DFT results

HSE gives C on O's site next to N on O's site in α-Al2O3 (space group R-3c) (charge 0, spin 1/2, about C1 symmetry, nucleus: O with 4 Al at 1.83 to 1.97 Å, 2.55 Å from the atom with the most spin) an isotropic ¹⁷O hyperfine coupling a of -11.8 MHz, an axial ¹⁷O hyperfine coupling b (A∥ = a + 2b) of -6.49 MHz, a quadrupole coupling eQVzz/h of ¹⁷O of 2.93 MHz, a field-gradient asymmetry η of 0.40, a net spin on the atom (in its Voronoi cell) of 0.037 electrons and a net s spin on the atom (in its PAW sphere) of 0.002 electrons.

r²SCAN on HSE06 geometries predicts that a Ti vacancy defect in rutile titanium(IV) oxide (charge -3, spin 1/2, about C1 symmetry, nucleus: O with 2 Ti at 1.75 to 1.85 Å, 2.8 Å from the atom with the most spin) (remark: this charge is never the stable one; in a test radical the isotropic part was over 25% off the all-electron value) has an isotropic ¹⁷O hyperfine coupling a of -5.57 MHz and an axial ¹⁷O hyperfine coupling b (A∥ = a + 2b) of -4.28 MHz.

PBEsol on HSE06 geometries gives a Sc-on-Si substitution in quartz (silicon(IV) oxide) (space group P3221) (charge +1, spin 1, about C1 symmetry, nucleus: O with 1 Si at 1.60 Å and 1 Sc at 1.90 Å, 2.75 Å from the atom with the most spin) (remark: a lower, rearranged state exists) an isotropic ¹⁷O hyperfine coupling a of -12.6 MHz, an axial ¹⁷O hyperfine coupling b (A∥ = a + 2b) of -7.14 MHz, a quadrupole coupling eQVzz/h of ¹⁷O of -2.14 MHz and a net spin on the atom (in its Voronoi cell) of 0.098 electrons.

r²SCAN on HSE06 geometries gives La on Hf's site in HfZrO4 (space group Pc) (polar orthorhombic phase, Hf and Zr in alternate (001) planes, charge +1, spin 1, about C1 symmetry, nucleus: O with 1 Hf at 2.01 Å, 1 Zr at 2.15 Å, 1 O at 2.31 Å and 1 La at 2.49 Å, 2.31 Å from the atom with the most spin) (remark: a lower, rearranged state exists; the defect's images may have set the spin's place; in a test radical the isotropic part was over 25% off the all-electron value) an isotropic ¹⁷O hyperfine coupling a of -28.6 MHz and an axial ¹⁷O hyperfine coupling b (A∥ = a + 2b) of -27.6 MHz.

HSE gives Mo in an interstitial position in monoclinic hafnium(IV) oxide (space group P21/c) (charge -1, spin 1/2, about C1 symmetry, nucleus: O with 4 Hf at 2.12 to 2.33 Å and 1 Mo at 2.36 Å, 2.36 Å from the atom with the most spin) an isotropic ¹⁷O hyperfine coupling a of -15.1 MHz, an axial ¹⁷O hyperfine coupling b (A∥ = a + 2b) of 1.08 MHz, a quadrupole coupling eQVzz/h of ¹⁷O of -1.54 MHz, a field-gradient asymmetry η of 0.83, a net spin on the atom (in its Voronoi cell) of 0.029 electrons and a net s spin on the atom (in its PAW sphere) of 0.002 electrons.

DD-PBE0 on HSE06 geometries predicts that an O-on-P substitution in cubic gallium monophosphide (charge 0, spin 1/2, about C3v symmetry, nucleus: O with 3 Ga at 2.00 Å, part of the defect, 2.9 Å from the atom with the most spin) has an isotropic ¹⁷O hyperfine coupling a of -190 MHz, an axial ¹⁷O hyperfine coupling b (A∥ = a + 2b) of -6.69 MHz, a quadrupole coupling eQVzz/h of ¹⁷O of 6.38 MHz and a net spin on the atom (in its Voronoi cell) of 0.099 electrons.

PBEsol on HSE06 geometries gives N on O's site next to interstitial H in rutile GeO2 (space group P42/mnm) (charge +1, spin 1/2, about Cs symmetry, nucleus: O with 3 Ge at 1.89 to 1.91 Å, 2.66 Å from the atom with the most spin, mean of 2 alike) an isotropic ¹⁷O hyperfine coupling a of -4.98 MHz, an axial ¹⁷O hyperfine coupling b (A∥ = a + 2b) of -5.06 MHz, a quadrupole coupling eQVzz/h of ¹⁷O of 7.52 MHz and a net spin on the atom (in its Voronoi cell) of 0.028 electrons.

DD-PBE0 on HSE06 geometries predicts that a Fe-on-Si substitution in sinoite (disilicon dinitride oxide) (charge -1, spin 5/2, about C1 symmetry, nucleus: O with 1 Si at 1.58 Å and 1 Fe at 1.82 Å, 1.82 Å from the atom with the most spin) has an isotropic ¹⁷O hyperfine coupling a of -15.4 MHz, an axial ¹⁷O hyperfine coupling b (A∥ = a + 2b) of -1.68 MHz, a quadrupole coupling eQVzz/h of ¹⁷O of -2.97 MHz and a net spin on the atom (in its Voronoi cell) of 0.163 electrons.

r²SCAN on HSE06 geometries gives the Li-N pair (Li_Zn–N_O) in monoclinic indium gallium zinc oxide (space group P2/m) (Ga and Zn ordered in rows, charge -1, spin 1/2, on the O site with 2 Ga and 2 Zn at a mean 2.03 Å, about Cs symmetry, nucleus: O with 2 Ga at 1.85 to 2.09 Å, 1 Zn at 1.95 Å and 1 Li at 1.99 Å, 2.78 Å from the atom with the most spin, mean of 2 alike) (remark: in a test radical the isotropic part was over 25% off the all-electron value) an isotropic ¹⁷O hyperfine coupling a of -13.7 MHz and an axial ¹⁷O hyperfine coupling b (A∥ = a + 2b) of -5.15 MHz.

HSE gives Cu on Zn's site in wurtzite ZnO (space group P63mc) (charge 0, spin 1/2, about Cs symmetry, nucleus: O with 3 Zn at 1.96 to 1.98 Å and 1 Cu at 1.99 Å, 1.99 Å from the atom with the most spin, mean of 2 alike) (remark: its structure isn't quite that of the measured centre) an isotropic ¹⁷O hyperfine coupling a of -7.90 MHz, an axial ¹⁷O hyperfine coupling b (A∥ = a + 2b) of -5.58 MHz, a net spin on the atom (in its Voronoi cell) of 0.027 electrons, a net s spin on the atom (in its PAW sphere) of 0.001 electrons and a net p spin on the atom (in its PAW sphere) of 0.024 electrons.

PBEsol on HSE06 geometries predicts that interstitial C in monoclinic ZrO2 (space group P21/c) (charge -1, spin 1/2, about C1 symmetry, nucleus: O with 3 Zr at 2.04 to 2.16 Å, 2.67 Å from the atom with the most spin) (remark: this charge is never the stable one) has an isotropic ¹⁷O hyperfine coupling a of -9.78 MHz, an axial ¹⁷O hyperfine coupling b (A∥ = a + 2b) of -5.34 MHz, a quadrupole coupling eQVzz/h of ¹⁷O of 0.57 MHz and a net spin on the atom (in its Voronoi cell) of 0.036 electrons.

HSE predicts that the H-H pair (H_i–H_i) in hafnon (hafnium(IV) silicate) (charge -1, spin 1/2, about C2 symmetry, nucleus: O with 1 Si at 1.64 Å and 2 Hf at 2.12 to 2.31 Å, 1.98 Å from the atom with the most spin, mean of 2 alike) (remark: this charge is never the stable one) has an isotropic ¹⁷O hyperfine coupling a of -24.7 MHz, an axial ¹⁷O hyperfine coupling b (A∥ = a + 2b) of -8.66 MHz, a net spin on the atom (in its Voronoi cell) of 0.047 electrons, a net s spin on the atom (in its PAW sphere) of 0.003 electrons and a net p spin on the atom (in its PAW sphere) of 0.040 electrons.

HSE gives N on O's site next to a vacancy of O in beta-Ga2O3 (space group C2/m) (charge 0, spin 1/2, on the O site with 3 Ga at a mean 1.91 Å and the O site with 4 Ga at a mean 2.01 Å, about Cs symmetry, nucleus: O with 3 Ga at 1.83 to 1.94 Å, 4.3 Å from the atom with the most spin) (remark: this charge is never the stable one) an isotropic ¹⁷O hyperfine coupling a of -8.78 MHz, an axial ¹⁷O hyperfine coupling b (A∥ = a + 2b) of -0.48 MHz, a quadrupole coupling eQVzz/h of ¹⁷O of 5.26 MHz, a field-gradient asymmetry η of 0.40, a net spin on the atom (in its Voronoi cell) of 0.004 electrons and a net s spin on the atom (in its PAW sphere) of 0.001 electrons.

HSE gives the Zn-vacancy pair (Zn_In–Vac_In) in c-diindium trioxide (charge -1, spin 1/2, on the In site with 6 O at a mean 2.18 Å and the In site with 6 O at a mean 2.19 Å, about C1 symmetry, nucleus: O with 1 O at 1.31 Å and 1 In at 2.35 Å, 1.31 Å from the atom with the most spin) an isotropic ¹⁷O hyperfine coupling a of -43.4 MHz, an axial ¹⁷O hyperfine coupling b (A∥ = a + 2b) of -73.5 MHz, a quadrupole coupling eQVzz/h of ¹⁷O of -13.8 MHz, a field-gradient asymmetry η of 0.79, a net spin on the atom (in its Voronoi cell) of 0.416 electrons and a net s spin on the atom (in its PAW sphere) of 0.008 electrons.

DD-PBE0 on HSE06 geometries gives the N-vacancy pair (N_O–Vac_O) in tetragonal rutile tin(IV) oxide (charge +2, spin 1/2, about C2v symmetry, nucleus: O with 3 Sn at 1.96 to 2.06 Å, 3.32 Å from the atom with the most spin, mean of 2 alike) an isotropic ¹⁷O hyperfine coupling a of 0.79 MHz, an axial ¹⁷O hyperfine coupling b (A∥ = a + 2b) of 0.10 MHz, a quadrupole coupling eQVzz/h of ¹⁷O of 6.42 MHz and a net spin on the atom (in its Voronoi cell) of -0.002 electrons.

PBEsol on HSE06 geometries gives interstitial O in hexagonal La2O3 (space group P-3m1) (charge -1, spin 1/2, about C2h symmetry, nucleus: O with 4 La at 2.35 to 2.41 Å and 1 O at 2.47 Å, 2.47 Å from the atom with the most spin, mean of 2 alike) (remark: this charge is never the stable one) an isotropic ¹⁷O hyperfine coupling a of -15.2 MHz, an axial ¹⁷O hyperfine coupling b (A∥ = a + 2b) of -22.6 MHz, a quadrupole coupling eQVzz/h of ¹⁷O of -1.18 MHz and a net spin on the atom (in its Voronoi cell) of 0.142 electrons.

PBEsol on HSE06 geometries predicts that the O-O pair (O_N–O_i) in beta-trisilicon tetranitride (space group P63/m) (charge 0, spin 1/2, on the N site with 3 Si at a mean 1.73 Å, about Cs symmetry, nucleus: O with 1 Si at 1.64 Å, part of the defect and with the most spin) has an isotropic ¹⁷O hyperfine coupling a of -29.8 MHz, an axial ¹⁷O hyperfine coupling b (A∥ = a + 2b) of -88.2 MHz, a quadrupole coupling eQVzz/h of ¹⁷O of -8.53 MHz and a net spin on the atom (in its Voronoi cell) of 0.554 electrons.